La2PtPb3 in #44 was studied in GGA-PBEsol, where its lowest ω_opt(Γ) (< 0 if imaginary) equals -31.82 1/cm.
Within r²SCAN, Ta2Fe2Ir3Rh in #69 is found to have a lowest ω_opt(Γ) (< 0 if imaginary) of 71.15 1/cm.